Zr2Hf3N4 [C2/m], at 5 GPa
functional: DFT (r2SCAN)
volume: 13 Å³/atom

Pt2Co3 [P-3m1], +1.5% biaxial strain in the (0001) plane
functional: SOGGA11
volume: 14 Å³/atom

Li2YScTe4 [P2/m]
functional: DFT-PBEsol
volume: 26 Å³/atom

LaMnTiPb2 [I-4m2]
functional: DFT-PBEsol
remark: not the ground state; doubtful
volume: 24 Å³/atom